{"formula": "ZnPtAuHf", "sg": "F4̄3m", "xc": "HISS+SOC", "calculated band-gap energy [eV]": 0.0}
{"formula": "Hg₂Au₂Ba₃As₄", "sg": "P3̄m1", "xc": "TPSS", "calculated band-gap energy [eV]": 0.0}
{"formula": "InGeCrF₆", "sg": "P3", "case": "in the InSnCrF₆ lattice", "xc": "TM", "calculated band-gap energy [eV]": 2.1}
{"formula": "Pt5Ag3", "sg": "R-3m", "xc": "PBEsol", "calculated band-gap energy [eV]": 0.0}
{"formula": "TiIrCu2", "sg": "P4/mmm", "xc": "r²SCAN+SOC", "calculated band-gap energy [eV]": 0.0}
{"formula": "In₄ZnMgO₈", "sg": "F4̄3m", "case": "uniaxial strain ∥ [111]: -1.5%", "xc": "r²SCANh+SOC", "calculated band-gap energy [eV]": 3.1}
{"formula": "ordered In₂S₀.₅Se₀.₅", "sg": "C2/m", "case": "-1% (001) biaxial strain", "xc": "HSE06", "calculated band-gap energy [eV]": 0.0}
{"formula": "Co₄S₃OCl₄", "sg": "P3m1", "case": "in the Ir₄S₃OCl₄ lattice", "xc": "HSE06", "calculated band-gap energy [eV]": 1.8}
{"formula": "NbTaAsN", "sg": "Pmm2", "xc": "PBEsol+DMFT", "calculated band-gap energy [eV]": 0.0}
{"formula": "PdPtGeSi", "sg": "Pmn2₁", "xc": "r²SCAN+rVV10", "calculated band-gap energy [eV]": 0.0}
{"formula": "Ru₂ZrHfSb₂", "sg": "P4̄m2", "case": "uniaxial strain ∥ [110]: -1.2%", "xc": "HSEsol", "calculated band-gap energy [eV]": 0.0}
{"formula": "Mg₃BeSe₄", "sg": "I4̄2m", "xc": "TASK", "calculated band-gap energy [eV]": 4.7}
{"formula": "HgBeGe₂P₄", "sg": "I4̄", "xc": "HSE06", "calculated band-gap energy [eV]": 1.6}
{"formula": "Ir4SeS3F4", "sg": "R3m", "xc": "DD-r²SCANH+SOC", "calculated band-gap energy [eV]": 2.2}
{"formula": "Ge₃SeS₅", "sg": "R3", "case": "in the Pt₃SeS₅ lattice", "xc": "SCAN+rVV10", "calculated band-gap energy [eV]": 0.0}
{"formula": "CdNa₂OTe", "sg": "P4/mmm", "xc": "GW (G0W0@r²SCAN)", "remark": "doubtful", "calculated band-gap energy [eV]": 0.6}